Calculated properties

When the attack of H3PO4 on SiF3-OAl(OH)2(H2O) (a cluster representing aluminum silicate) that breaks the Si–O bond in water (3 additional explicit H₂O, etchant at 1 mol L⁻¹, associative reaction path) is calculated with r²SCAN-D4/SMD//B3LYP-D4 (remark: this method missed its lab check; the metal has fewer neighbors than in many solids, so may react far more easily than its film; the metal may hold too few waters; forms with a further bridge, which can be much lower, were left out), the Gibbs free energy barrier at 25 °C (largest rise from the reactants or any preceding minimum) is 41.9 kJ/mol and the base-10 logarithm of the per-bond Eyring rate in s⁻¹ at 25 °C and an etchant concentration of 1 mol L⁻¹ is 5.5.

When gaseous AsH(NEtMe)2 (name: bis(ethylmethylamino)arsine) is calculated with binary-encounter-Bethe (BEB) theory on Hartree-Fock orbitals with an ωB97M-V threshold (remark: not checked against measurements), the σ_ion (total, electron impact, 50 eV) is 23.1 Å², the σ_ion (total, electron impact, 70 eV) is 24.5 Å², the σ_ion (total, electron impact, 100 eV) is 23.9 Å², the σ_ion (total, electron impact, 200 eV) is 18.9 Å², the σ_ion (total, electron impact, 500 eV) is 11.0 Å² and the σ_ion (total, electron impact, 1000 eV) is 6.65 Å².

When an ordered monolayer of the carboxylic acid C13H10O2 (R-COOH → RCOO* + H*, R = biphenyl-4-yl, H* on a surface anion) on clean AlN(10-10) (4.32 molecules per square nanometre, with 2 in the computational cell) is calculated with rev-vdW-DF2 (remark: this kind of calculation missed its lab check; such changes were mostly too negative), the ΔWF upon coating (vacuum-level offset, band bending not included) is -1.41 eV.

When a surface Ga atom (bonded to 3 As, and to Cl of the adsorbate; 0.3 Å below the adsorbate-free surface's top heavy atom) beside reacted Si2Cl6 (split into Cl5Si2 (on As) and Cl (on Ga)) on pristine GaAs(110) (adsorption density 0.74 nm⁻²) is calculated with r²SCAN on r²SCAN+rVV10 geometries (remark: other products may be lower), the net Bader charge of the gallium atom in the ground state is 0.94 e and the Ga Bader charge (core-hole state, incl. hole charge) is 0.94 e.

When cleavage on the (111) plane of Cu3Au [Pm-3m] (L12 structure, cut between atomic planes 2.16 Å apart, with Cu and Au outermost on both sides) is calculated with r²SCAN+rVV10 on r²SCAN geometries (remark: not checked against measurements), the relaxed work of separation W_sep in the 1×1 surface cell (both surfaces combined) is 3.23 J/m², the unrelaxed work of separation (both surfaces combined) is 3.28 J/m² and the rigid-block cohesive strength estimated at the separation of maximum traction in r2SCAN is 21.3 GPa.

We ran HSE06 on r²SCAN geometries on an O vacancy with one H 2.7 Å away (charge 0; as H on metal; the missing O was bonded to 1 In and 3 Zn; the metals nearest to the vacant site are Zn at 1.8 Å, Zn at 1.9 Å, Zn at 1.9 Å, In at 2.6 Å and In at 2.9 Å) in amorphous indium zinc oxide with an atomic In:Zn ratio of 1:2 (remark: not checked against measurements; a learned potential made the glass; it may ionize in a larger cell; this form is never the stable one in HSE06) and found that its standard deviation σ of the entire In, Ga and H hyperfine pattern in ESR is 17.4 mT, its root-mean-square width of the entire electron spin resonance spectrum arising from indium, gallium and hydrogen hyperfine interactions (neglecting the nucleus that broadens it most) is 13.7 mT and its fractional spin participation ratio in a supercell of approximately 160 atoms is 0.064.

We ran r²SCAN on r²SCAN+rVV10 geometries on a slab model of the tetragonal Hf0.5Zr0.5O2 (101) surface (P42/nmc, free-standing, 6 cation layers) (indexed on a 3.6 × 3.6 × 5.2 Å cell, Hf and Zr in alternate planes, with 2 H2O taken up on each face, doped with 2 La for Hf and 1 O vacancy per 45 Å² cell, dopants in the middle layers) (remark: not checked against measurements; the doped film is only metastable) and found that its E_sol (from h-La2O3, releasing m-HfO2) is -0.089 eV per La.

We ran DD-r²SCAN + one-dimensional multiphonon theory with HSE06 coupling on Rh on the Ga site in zinc blende gallium(III) phosphide (μ_tot(q = +1) = 1 μB, μ_tot(q = 0) = 0 μB) (remark: the spin is unsure; a lower electronic state was found; the carrier changes its orbital on the way; from an extrapolated curve; such values missed their lab check badly, and real capture can be far faster) and found that its hole trapping cross-section at 300 K, direct multiphonon mechanism, trap charge 0 before capture is 3.5e-16 cm².

We ran r²SCAN with HSE06 band edges on Ni at an interstitial site in Ga3AlP4 [P-43m] (chemically ordered alloy) (remark: a lower state may be missing; less sure for a partly filled d or f shell) and found that its charge-state transition level (0/+) referenced to the VBM is 0.58 eV and its donor ionization energy (0/+) is 1.71 eV.

We ran HSE06+D3(BJ)//r²SCAN+rVV10 on a 2-atom Zn cluster on monolayer 1T-SnS2 (lowest form found, unreacted with the surface) (remark: the same calculation in r2SCAN+rVV10 missed its lab check) and found that its mean adsorption energy per atom relative to free atoms (positive = exothermic) is 0.79 eV.

When Zr(CH3O)(CH3)* splitting into Zr(CH3)* and CH3O* on the (110) facet of D0₂₃-ZrAl3, Al-terminated is calculated with rev-vdW-DF2, the transition-state Zr–O bond length for the bond being broken is 3.12 Å, the magnitude of the imaginary frequency at the transition state in the rigid-slab approximation is 140 cm⁻¹, the q_ads(TS), net Bader charge is -0.77 e and the ΔE_ZPE‡ for the forward reaction is -0.03 eV.

We ran RPBE on the Σ9 (114)[1-10] STGB in fcc Cu (0 K tensile test along the boundary normal without Poisson contraction, 54-site bicrystal, smallest width 2.5 Å, boundary separation 12 Å, cutoff energy 450 eV, strain referenced to the pristine bicrystal length, tensile positive) (remark: a lower structure of the boundary may exist; the cell's two boundaries interact) and found that its normal stress at 0% strain is 0.5 GPa, its normal stress at 3% strain is 4.4 GPa and its normal stress at 6% strain is 7.3 GPa.